## amorphous InGaZnO4 (cooled at 270 K/ps), O atom (bonded to 2 In and 1 Ga; 3.46 Å from the defect) at interstitial H (charge +1; as a hydroxyl; nearest metals Zn at 2.5 Å, Zn at 2.5 Å, In at 2.7 Å, Ga at 3.0 Å and Ga at 3.0 Å)
r²SCAN results
remark: not checked against measurements; a learned potential made the glass; without the cell's charged background, about 0.2 eV higher per unit of positive charge; with the core hole its sign may differ
initial-state O 1s binding-energy shift (relative to its element's mean in the defect-free film): 0.17 eV
initial-state O 1s binding-energy shift (relative to the same atom without the defect): 0.22 eV